{"formula": "KLiLaTe₄", "sg": "P4/nmm", "xc": "r2SCAN+rVV10", "permittivity at 633 nm (ε1)": 0.24, "permittivity at 633 nm (ε2)": 1.6}
{"formula": "Sc₄Rh₃Ir", "sg": "I4/mmm", "xc": "r²SCAN", "permittivity at 633 nm (ε1)": -7.5, "permittivity at 633 nm (ε2)": 11}
{"formula": "Ta6W5Rh", "sg": "Immm", "xc": "r²SCAN", "permittivity at 633 nm (ε1)": -4.5, "permittivity at 633 nm (ε2)": 25}
{"formula": "Ba₃Cu₂In₉", "sg": "Immm", "xc": "r²SCAN", "permittivity at 633 nm (ε1)": -4.5, "permittivity at 633 nm (ε2)": 25}
{"formula": "SrIr₂Al₅", "sg": "Immm", "xc": "r²SCAN", "permittivity at 633 nm (ε1)": -8.3, "permittivity at 633 nm (ε2)": 12}
{"formula": "MgAg₅Al₂", "sg": "I4/mmm", "xc": "r²SCAN", "permittivity at 633 nm (ε1)": -8.1, "permittivity at 633 nm (ε2)": 21}
{"formula": "MoRu6Ga5", "sg": "Immm", "xc": "r²SCAN", "permittivity at 633 nm (ε1)": 11, "permittivity at 633 nm (ε2)": 23}
{"formula": "Mg₈Rh₂Ga", "sg": "C2/m", "xc": "r²SCAN", "permittivity at 633 nm (ε1)": -10, "permittivity at 633 nm (ε2)": 26}